DFT results

r2SCAN+rVV10 run on amorphous Si81Zr12B7 oxynitride with 6% N (remark: a learned potential made the glass) finished: ρ = 2.552 g/cm³, modulus of elasticity = 73.255 GPa, average cation CN = 4.039, average distance between bonded atoms = 1.675 Å, formation energy per atom = -2.878 eV/atom
r2SCAN+rVV10 run on amorphous Al54La46 oxynitride with 14% N (remark: a learned potential made the glass) finished: constant-volume specific heat (harmonic approximation, 500 K) = 0.523 J/g·K, constant-volume specific heat (harmonic approximation, 600 K) = 0.543 J/g·K